Calculations on Ta2Rh2In (space group #139) with PET-OMat-S (machine-learned potential) yield an average volume per atom of 17 Å³/atom. With PBEsol, we obtain for Sc2TiZn6 (space group P6/mmm) a ΔHf of -0.3 eV per atom. With HSE06, we obtain for a neutral vacancy on the Na sublattice in CsNa2Bi (space group #59) (32 atoms per supercell) a computed largest Eg near the Fermi energy of 0.445 eV and a computed energy gap between occupied and unoccupied states of 0.000 eV. Calculations on a neutral Ag-on-Pd antisite defect (next to 6 Ag and 6 Pd) in Pd5Ag4 (space group #139) (27 atoms per supercell) with PBEsol yield a D(E) averaged from about 0.4 eV below to about 0.4 eV above EF of 0.660 states/eV per atom. Calculations on WNi6Cu5 (space group #65) with PBEsol yield an average volume per atom of 11 Å³/atom. Calculations on a substitutional In impurity at the Zn site in HfCuZn (space group #157) (sublattice concentration 1/9) with PBEsol yield a ΔE_sub of 0.1 eV. With LDA, we obtain for the (100) surface of LaCu2GaGe (space group P4/nmm) (8.4 Å film) a D(E) averaged from about 0.2 eV below to about 0.2 eV above EF of 0.794 states/eV per atom. Calculations on a neutral vacancy on the Mo sublattice (next to 3 N) in Ti2Mo6CN3 (space group #5) (36-atom supercell, referenced to the pure elements) with r2SCAN yield an E_form of 2.6 eV. Calculations on the (110) surface of LaYInGa (space group P4mm) (13.0 Å film) with LDA (remark: doubtful: it includes the strain energy of another functional's geometry) yield a surface formation energy of 1.1 J/m². With RPA@r2SCAN, we obtain for Ta3W5 (space group #229) a ΔHf of -0.1 eV per atom. With HSE06, we obtain for Sn2PbMg2Se2Te3 (space group #71) (remark: doubtful: the cell and its end members may not have kept one structure) a Pb3Mg2Se2Te3–Sn3Mg2Se2Te3 mixing energy (Immm endmembers as reference) of 1.552 meV/atom. With r2SCAN, we obtain for the Ni2B(001) surface (space group #62) (t_film = 12.5 Å) a workfunction of 4.9 eV. Calculations on K2Li4SbAs (space group #25) with r2SCAN yield a longitudinal acoustic velocity (polycrystalline average) of 3.854 km/s, a polycrystalline shear wave velocity of 2.276 km/s and a Debye temperature from elastic constants of 255.2 K. Calculations on the (11-20) surface of NaAcPo2 (space group R-3m) (7.2 Å film) with PBEsol yield a computed bandgap energy of 0.7 eV. Calculations on TaNbN2 (space group #150) with HISS yield a D(E) averaged from about 0.4 eV below to about 0.4 eV above EF of 0.075 states/eV per atom. Calculations on Ta substituting for Zr in ZrCrNi4 (space group F-43m) (1 in 4) with PET-OMat-S (machine-learned potential) (remark: not the ground state) yield a ΔE_sub of 0.6 eV. With PBEsol, we obtain for TiVC (space group #160) a ΔHf of -0.6 eV per atom. With r2SCAN, we obtain for the (100) surface of HfTa2N (space group P4/nmm) (6.5 Å film) a surface formation energy of 2.7 J/m². With r2SCAN, we obtain for a neutral Ga-on-P antisite defect (site 4 of 5) in Ga8P5Sb3 (space group #6) (32 atoms per supercell) an average outward movement of the atoms coordinating the defect site of 0.020 Å and a maximum host-atom displacement of 0.147 Å. Calculations on the MgLa2Co2(010) surface (space group #71) (t_film = 11.4 Å) with r2SCAN yield a workfunction of 3.3 eV. With vdW-DF2, we obtain for a substitutional C impurity at the N site (next to 2 Ge) in Y2ZnGeN4 (space group #6) (sublattice concentration 1/16) (remark: doubtful: it includes the strain energy of another functional's geometry) a ΔE_sub of 2.0 eV. Calculations on a neutral vacancy on the Au sublattice in Ca4PdAu2Ag (space group #166) (32-atom supercell, referenced to the pure elements) with r2SCAN+D3(BJ)+SOC (remark: doubtful: it includes the strain energy of another functional's geometry) yield an E_form of 1.7 eV. With B3LYP, we obtain for a neutral Hg-on-Se antisite defect (site 3 of 4) in HgZn3S2Se2 (space group #156) (48 atoms per supercell) a computed largest Eg near the Fermi energy of 1.273 eV and a computed energy gap between occupied and unoccupied states of 1.273 eV. Calculations on the ScRuNiZn(110) surface (space group #216) (t_film = 8.6 Å) with HISS (remark: doubtful: it includes the strain energy of another functional's geometry) yield a surface formation energy of 1.8 J/m².